Calculated properties

Compound  Space group  Method  Net magnetic moment [μB/atom]
NiTi2S4  Cm  r2SCAN+rVV10  0.00
Rb2Cd(SeO3)2  R-3m  hybrid DFT (HSE06)  0.00
YBe2C2  P-3m1  DFT (r2SCAN)  0.00
monoclinic Cr₃LaO₆  C2/m  r2SCAN+U  0.00